Computed values

With HSE06 hybrid DFT, we obtain for a (110) slab of MnFeCoPd [#99] (7.7 Å thin film) a density of states within about 0.2 eV of the Fermi level of 0.364 states/eV per atom, a spin polarisation near the Fermi level of -32.70 % and a largest spin moment on one atom of 4.244 μB.
Calculations on TiRuNiAl [Pmmm] with vdW-DF2 yield a density of states within about 0.4 eV of the Fermi level of 0.720 states/eV per atom.
With rVV10, we obtain for an ultrathin sheet of NbMo<sub>2</sub>Se<sub>4</sub>Te<sub>2</sub> [#8] (2-layer) a work function of 5.3 eV.
Calculations on a (10-11) slab of AlB2-type hafnium diboride (6.4 Å thin film) with r2SCAN+SOC yield a computed band gap of 0.0 eV. When bulk HfB2 (P6/mmm) is measured, the band gap is 0 eV (a metal, no gap).